DFT-r2SCAN run on orthorhombic Au6 Mg1 Pd1 (Fmmm) finished: average interband ε₂ between 800 and 2500 nm = 21
DFT-r2SCAN run on La4Rh8P9 (Cmcm) finished: average interband ε₂ between 800 and 2500 nm = 25
DFT-r2SCAN run on tetragonal Ir5 Ta4 W1 (P4/mmm) finished: average interband ε₂ between 800 and 2500 nm = 13
DFT-r2SCAN run on hexagonal As1 Rh1 Y1 (P-62m) finished: average interband ε₂ between 800 and 2500 nm = 16
DFT-r2SCAN run on trigonal Hf6 N1 (P-31c) finished: average interband ε₂ between 800 and 2500 nm = 35
DFT-r2SCAN run on tetragonal Ga4 Nb2 Y1 (I4/mmm) finished: average interband ε₂ between 800 and 2500 nm = 29
DFT-r2SCAN run on tetragonal Ge1 In1 Rh2 Sr1 (P4/nmm) finished: average interband ε₂ between 800 and 2500 nm = 37
DFT-r2SCAN run on monoclinic Au3 Cu2 Pt1 (C2/m) finished: average interband ε₂ between 800 and 2500 nm = 36
DFT-r2SCAN run on tetragonal Ag6 Au1 Pt1 (P4/mmm) finished: average interband ε₂ between 800 and 2500 nm = 32
DFT-r2SCAN run on tetragonal Eu1 Ge2 Zn2 (I4/mmm) finished: average interband ε₂ between 800 and 2500 nm = 22
DFT-r2SCAN run on rhombohedral Au1 Mg4 Pd1 Rh2 (R-3m) finished: average interband ε₂ between 800 and 2500 nm = 35
r2SCAN+rVV10 run on trigonal C1 Nb1 Se2 V1 (P3m1) finished: average interband ε₂ between 800 and 2500 nm = 22
DFT-r2SCAN run on orthorhombic Ir1 Nb1 Ni2 (Pmmn) finished: average interband ε₂ between 800 and 2500 nm = 54
DFT-r2SCAN run on Ti4FeIr5 (P4/mmm) finished: average interband ε₂ between 800 and 2500 nm = 31
DFT-r2SCAN run on orthorhombic Hf3 P4 V4 (Immm) finished: average interband ε₂ between 800 and 2500 nm = 43
DFT-r2SCAN run on tetragonal Ir2 Nb2 Sr1 (I4/mmm) finished: average interband ε₂ between 800 and 2500 nm = 28
DFT-r2SCAN run on orthorhombic Pd5 Pt6 Ta1 (Immm) finished: average interband ε₂ between 800 and 2500 nm = 69
DFT-r2SCAN run on tetragonal Pt6 U1 Y1 (P4/mmm) finished: average interband ε₂ between 800 and 2500 nm = 11
DFT-r2SCAN run on Ta3C (Pmmn) finished: average interband ε₂ between 800 and 2500 nm = 32
DFT-r2SCAN run on tetragonal Ca1 In6 Pd4 (I-42m) finished: average interband ε₂ between 800 and 2500 nm = 31
DFT-r2SCAN run on hexagonal Hf3 Sb2 Zn1 Zr3 (P-62m) finished: average interband ε₂ between 800 and 2500 nm = 27
DFT-r2SCAN run on Rh5Pt4Zn (Pmmm) finished: average interband ε₂ between 800 and 2500 nm = 88
DFT-r2SCAN run on orthorhombic Ni1 Si2 Sm1 (Cmcm) finished: average interband ε₂ between 800 and 2500 nm = 19
DFT-r2SCAN run on Y3Sc2In3 (Immm) finished: average interband ε₂ between 800 and 2500 nm = 29
DFT-r2SCAN run on orthorhombic Ni1 P2 Zr3 (Pnma) finished: average interband ε₂ between 800 and 2500 nm = 30
DFT-r2SCAN run on Nb2Ni2Ir (P4/mbm) finished: average interband ε₂ between 800 and 2500 nm = 35
DFT-r2SCAN run on hexagonal Ba3 Ca1 Ga3 (P63/mmc) finished: average interband ε₂ between 800 and 2500 nm = 20
DFT-r2SCAN run on orthorhombic Cu2 Ga3 Ni1 Sc2 Zr1 (Amm2) finished: average interband ε₂ between 800 and 2500 nm = 28
DFT-r2SCAN run on orthorhombic Pt2 Si1 Y1 (Pnma) finished: average interband ε₂ between 800 and 2500 nm = 24
DFT-r2SCAN run on monoclinic C3 La1 Mo2 Y1 (Cm) finished: average interband ε₂ between 800 and 2500 nm = 24
DFT-r2SCAN run on tetragonal Fe4 Nb1 Ti3 (P4/mmm) finished: average interband ε₂ between 800 and 2500 nm = 30
DFT-r2SCAN run on tetragonal Ni1 Ru1 Sc6 (I4/mmm) finished: average interband ε₂ between 800 and 2500 nm = 33